Within DFT-r2SCAN, an In atom (bonded to 5 O; 3.59 Å from the defect) at an O vacancy holding one H (charge -1; as H on metal; the missing O was bonded to 3 In and 1 Zn; nearest metals In at 1.9 Å, Zn at 2.3 Å, In at 2.3 Å, In at 2.5 Å and In at 3.7 Å) in amorphous oxide with a metal composition of In:Ga:Zn = 5:1:3 (remark: not checked against measurements; a learned potential made the glass; it may ionize in a larger cell; metals trap two of the electrons, and in HSE06 such forms are almost never as stable as charge +1; without the cell's charged background, about 0.2 eV higher per unit of positive charge; with the core hole its sign may differ) is found to have an initial-state In 1s binding-energy shift (relative to its element's mean in the defect-free film) of -0.34 eV and an initial-state In 1s binding-energy shift (relative to the same atom without the defect) of -0.02 eV.
Within DFT-r2SCAN, an In atom (bonded to 6 O; 3.95 Å from the defect) at an O vacancy holding one H (charge +1; as H on metal; the missing O was bonded to 1 In, 1 Ga and 1 Zn; nearest metals Zn at 1.7 Å, In at 2.1 Å, Ga at 2.5 Å, Ga at 3.0 Å and Zn at 3.6 Å) in amorphous oxide with a metal composition of In:Ga:Zn = 2:1:1 (remark: not checked against measurements; a learned potential made the glass; includes a lasting rearrangement of the glass; without the cell's charged background, about 0.2 eV higher per unit of positive charge; with the core hole its sign may differ) is found to have an initial-state In 1s binding-energy shift (relative to its element's mean in the defect-free film) of 0.11 eV and an initial-state In 1s binding-energy shift (relative to the same atom without the defect) of -0.09 eV.
An In atom (bonded to 6 O; to 5 O without the defect; 2.80 Å from the defect) at interstitial H (charge -1; as a hydroxyl; nearest metals In at 2.7 Å, In at 2.8 Å, In at 2.9 Å, In at 3.0 Å and Zn at 3.1 Å) in amorphous oxide with a metal composition of In:Ga:Zn = 3:1:1 was studied in DFT-r2SCAN (remark: not checked against measurements; a learned potential made the glass; metals trap two of the electrons, and in HSE06 such forms are almost never as stable as charge +1; includes a lasting rearrangement of the glass; without the cell's charged background, about 0.2 eV higher per unit of positive charge; with the core hole its sign may differ), where its initial-state In 1s binding-energy shift (relative to its element's mean in the defect-free film) equals -0.49 eV and its initial-state In 1s binding-energy shift (relative to the same atom without the defect) equals -0.38 eV.
An In atom (bonded to 6 O; 3.98 Å from the defect) at an O vacancy holding one H (charge +1; as H on metal; the missing O was bonded to 3 In and 1 Ga; nearest metals In at 2.1 Å, Ga at 2.1 Å, In at 2.4 Å, In at 2.6 Å and In at 3.3 Å) in amorphous In-Ga oxide (In:Ga = 2:1) was studied in DFT-r2SCAN (remark: not checked against measurements; a learned potential made the glass; without the cell's charged background, about 0.2 eV higher per unit of positive charge; with the core hole its sign may differ), where its initial-state In 1s binding-energy shift (relative to its element's mean in the defect-free film) equals -0.05 eV and its initial-state In 1s binding-energy shift (relative to the same atom without the defect) equals -0.01 eV.
Within DFT-r2SCAN, an In atom (bonded to 6 O; 3.89 Å from the defect) at an O vacancy holding two H (charge 0; as two H on metals; the missing O was bonded to 3 In; nearest metals In at 1.7 Å, In at 2.3 Å, In at 2.3 Å, In at 3.1 Å and In at 3.6 Å) in amorphous In-Ga-Zn oxide (In:Ga:Zn = 10:1:1) (remark: not checked against measurements; a learned potential made the glass; with the core hole its sign may differ) is found to have an initial-state In 1s binding-energy shift (relative to its element's mean in the defect-free film) of -0.04 eV and an initial-state In 1s binding-energy shift (relative to the same atom without the defect) of -0.02 eV.
Within DFT-r2SCAN, an In atom (bonded to 6 O; 2.71 Å from the defect) at an O vacancy holding one H (charge +1; as H on metal; the missing O was bonded to 2 In and 2 Zn; nearest metals Zn at 2.2 Å, In at 2.2 Å, Zn at 2.6 Å, Zn at 2.6 Å and In at 2.7 Å) in amorphous oxide with a metal composition of In:Ga:Zn = 5:1:6 (remark: not checked against measurements; a learned potential made the glass; without the cell's charged background, about 0.2 eV higher per unit of positive charge; with the core hole its sign may differ) is found to have an initial-state In 1s binding-energy shift (relative to its element's mean in the defect-free film) of 0.21 eV and an initial-state In 1s binding-energy shift (relative to the same atom without the defect) of 0.04 eV.
Within DFT-r2SCAN, an In atom (bonded to 5 O; to 6 O without the defect; 2.27 Å from the defect) at an O vacancy (charge +2; the missing O was bonded to 3 In; nearest metals In at 2.3 Å, In at 2.6 Å, In at 2.7 Å, Ga at 2.8 Å and Ga at 3.1 Å) in melt-quenched amorphous InGaZnO4 (quench rate 3 K/ps) (remark: not checked against measurements; a learned potential made the glass; without the cell's charged background, about 0.2 eV higher per unit of positive charge; with the core hole its sign may differ) is found to have an initial-state In 1s binding-energy shift (relative to its element's mean in the defect-free film) of 0.25 eV and an initial-state In 1s binding-energy shift (relative to the same atom without the defect) of 0.74 eV.
Within DFT-r2SCAN, an In atom (bonded to 6 O; 3.66 Å from the defect) at an O vacancy (charge 0; the missing O was bonded to 1 In and 3 Zn; nearest metals Zn at 1.7 Å, Zn at 1.8 Å, In at 2.0 Å, Zn at 2.4 Å and In at 3.3 Å) in amorphous In-Zn oxide (In:Zn = 1:3) (remark: not checked against measurements; a learned potential made the glass; with the core hole its sign may differ) is found to have an initial-state In 1s binding-energy shift (relative to its element's mean in the defect-free film) of -0.09 eV and an initial-state In 1s binding-energy shift (relative to the same atom without the defect) of 0.04 eV.
Within DFT-r2SCAN, an In atom (neighbours O at 2.08, 2.13, 2.15, 2.18 and 2.21 Å; H at 1.89 Å; nearest metal Zn at 3.13 Å; 1.89 Å from the defect) at an O vacancy holding one H (charge +1; as H on metal; the missing O was bonded to 4 In; nearest metals In at 2.2 Å, In at 2.3 Å, In at 2.5 Å, In at 2.7 Å and Zn at 2.9 Å) in amorphous InZnO_x (In/Zn = 5/1) (remark: not checked against measurements; a learned potential made the glass; without the cell's charged background, about 0.2 eV higher per unit of positive charge; with the core hole its sign may differ) is found to have an initial-state In 1s binding-energy shift (relative to its element's mean in the defect-free film) of -0.15 eV and an initial-state In 1s binding-energy shift (relative to the same atom without the defect) of -0.02 eV.
Within DFT-r2SCAN, an In atom (neighbours O at 2.08, 2.16, 2.21, 2.21, 2.23 and 2.27 Å; nearest metal In at 3.23 Å) in In2O3 in the amorphous phase (melt-quench model no. 2, without defects) (remark: not checked against measurements; a learned potential made the glass) is found to have an initial-state In 1s binding-energy shift (relative to its element's mean in the defect-free film) of -0.06 eV.
Within DFT-r2SCAN, an In atom (bonded to 5 O; 2.54 Å from the defect) at interstitial H (charge -1; as a hydroxyl; nearest metals Zn at 2.3 Å, In at 2.5 Å, Ga at 2.6 Å, In at 2.8 Å and In at 3.4 Å) in amorphous oxide with a metal composition of In:Ga:Zn = 3:2:1 (remark: not checked against measurements; a learned potential made the glass; it may ionize in a larger cell; metals trap two of the electrons, and in HSE06 such forms are almost never as stable as charge +1; without the cell's charged background, about 0.2 eV higher per unit of positive charge; with the core hole its sign may differ) is found to have an initial-state In 1s binding-energy shift (relative to its element's mean in the defect-free film) of 0.45 eV and an initial-state In 1s binding-energy shift (relative to the same atom without the defect) of -0.05 eV.
An In atom (bonded to 6 O; 3.44 Å from the defect) at an O vacancy holding one H (charge +1; as H on metal; the missing O was bonded to 2 In and 2 Ga; nearest metals In at 2.2 Å, Ga at 2.4 Å, Ga at 2.4 Å, In at 2.8 Å and Ga at 3.4 Å) in amorphous In-Ga oxide (In:Ga = 1:1) was studied in DFT-r2SCAN (remark: not checked against measurements; a learned potential made the glass; without the cell's charged background, about 0.2 eV higher per unit of positive charge; with the core hole its sign may differ), where its initial-state In 1s binding-energy shift (relative to its element's mean in the defect-free film) equals 0.20 eV and its initial-state In 1s binding-energy shift (relative to the same atom without the defect) equals -0.06 eV.
Within DFT-r2SCAN, an In atom (bonded to 5 O; 2.85 Å from the defect) at interstitial H (charge -1; as a hydroxyl; nearest metals Zn at 2.4 Å, Zn at 2.5 Å, Zn at 2.8 Å, In at 2.9 Å and Ga at 2.9 Å) in amorphous oxide with a metal composition of In:Ga:Zn = 1:3:2 (remark: not checked against measurements; a learned potential made the glass; metals trap two of the electrons, and in HSE06 such forms are almost never as stable as charge +1; without the cell's charged background, about 0.2 eV higher per unit of positive charge; with the core hole its sign may differ) is found to have an initial-state In 1s binding-energy shift (relative to its element's mean in the defect-free film) of -0.39 eV and an initial-state In 1s binding-energy shift (relative to the same atom without the defect) of 0.02 eV.
An In atom (bonded to 5 O; to 4 O without the defect; 3.93 Å from the defect) at an O vacancy holding one H (charge -1; as H on metal; the missing O was bonded to 2 In and 1 Zn; nearest metals In at 1.9 Å, Zn at 2.1 Å, In at 2.2 Å, In at 3.2 Å and Zn at 3.6 Å) in amorphous In-Zn oxide (In:Zn = 1:1) was studied in DFT-r2SCAN (remark: not checked against measurements; a learned potential made the glass; the structure isn't a minimum in HSE06; it may ionize in a larger cell; metals trap two of the electrons, and in HSE06 such forms are almost never as stable as charge +1; without the cell's charged background, about 0.2 eV higher per unit of positive charge; with the core hole its sign may differ), where its initial-state In 1s binding-energy shift (relative to its element's mean in the defect-free film) equals 0.07 eV and its initial-state In 1s binding-energy shift (relative to the same atom without the defect) equals -0.26 eV.
Within DFT-r2SCAN, an In atom (bonded to 6 O; 3.73 Å from the defect) at an O vacancy holding two H (charge +2; as one H on metal and a hydroxyl; the missing O was bonded to 2 In and 2 Ga; nearest metals Ga at 1.8 Å, Ga at 2.2 Å, In at 2.4 Å, In at 2.5 Å and Zn at 3.5 Å) in amorphous oxide with a metal composition of In:Ga:Zn = 4:2:3 (remark: not checked against measurements; a learned potential made the glass; without the cell's charged background, about 0.2 eV higher per unit of positive charge; with the core hole its sign may differ) is found to have an initial-state In 1s binding-energy shift (relative to its element's mean in the defect-free film) of 0.17 eV and an initial-state In 1s binding-energy shift (relative to the same atom without the defect) of -0.09 eV.
Within DFT-r2SCAN, an In atom (bonded to 6 O; 2.36 Å from the defect) at an O vacancy holding one H (charge -1; as H on metal; the missing O was bonded to 2 In, 1 Ga and 1 Zn; nearest metals Zn at 1.9 Å, Ga at 2.0 Å, In at 2.1 Å, In at 2.4 Å and Ga at 3.4 Å) in amorphous oxide with a metal composition of In:Ga:Zn = 3:1:2 (remark: not checked against measurements; a learned potential made the glass; it may ionize in a larger cell; metals trap two of the electrons, and in HSE06 such forms are almost never as stable as charge +1; without the cell's charged background, about 0.2 eV higher per unit of positive charge; with the core hole its sign may differ) is found to have an initial-state In 1s binding-energy shift (relative to its element's mean in the defect-free film) of 0.15 eV and an initial-state In 1s binding-energy shift (relative to the same atom without the defect) of 0.40 eV.